rev-vdW-DF2//r2SCAN+rVV10 gives the reaction Ga(hfac)* + F* + Hhfac(g) → Ga(hfac)2* + HF(g) at the added Ga atom (originally bonded to 6 F) on GaF3(01-12) slab with one more GaF3 unit (lateral cell area of 2.01 nm²) (remark: not checked against measurements) an energy of reaction for ligand uptake of -0.54 eV.